Task: estimate the SG4 result for GePd₂ (#129) (-1.2% biaxial strain in the (001) plane).
Answer: electronic DOS in a window of about ±0.2 eV centered on the Fermi energy 0.171 states/eV per atom, energy difference ΔE with respect to the unstrained lattice 3.777 meV/atom and average of the two in-plane principal stresses (tension taken as positive) -3.407 GPa

Q: What does r²SCAN+rVV10 give for BiFeGa₂O₆ (#146) (remark: not the ground state)?
A: The net magnetic moment μ is 0.5 μ_B/atom.

Task: estimate the r²SCAN-L result for Ag2Zn5Al (Pbam).
Answer: electronic DOS in a window of about ±0.4 eV centered on the Fermi energy 0.278 states/eV per atom

Q: What does GGA-PBEsol give for Mn₂PdTi₃ (#123)?
A: The formation energy is -0.5 eV/atom.

Task: estimate the PET-OMat-S (machine-learned potential) result for SnTa₈ (#139).
Answer: bulk modulus 169 GPa

Task: estimate the r²SCAN result for Cs5AuO2Te (P4/mmm).
Answer: volume 39 Å³/atom

Task: estimate the r²SCAN result for As₂BaO₆ (#15) (+1.5% uniaxial strain along [001], other dimensions held).
Answer: energy difference ΔE with respect to the unstrained lattice 1.303 meV/atom and tension-positive uniaxial stress 2.395 GPa

Q: What does MS2 give for HfIrSi (#189) (remark: doubtful: it includes the strain energy of another functional's geometry)?
A: The formation energy is -1.0 eV/atom.

Task: estimate the HSE result for Pt2NiSi3 (R3m) (-1% biaxial strain in the (11-20) plane).
Answer: theoretical energy gap 0.0 eV

Task: estimate the PET-OMat-S (machine-learned potential) result for L12 Fe3Pt (Pm-3m).
Answer: elastic constant C44 68.49 GPa, isotropic Poisson ratio (VRH) 0.367, polycrystalline longitudinal sound velocity 4.008 km/s, isotropic aggregate VS 1.836 km/s and θD from the mean sound velocity 261.6 K

Q: What does PET-MAD-S 1.6 (machine-learned potential) give for CdGeInSe₄Tl (#23)?
A: The volume is 27 Å³/atom.

Q: What does SevenNet-l3i5 (machine-learned potential) give for AgCuSn₆ (#148)?
A: The formation energy is 0.1 eV/atom.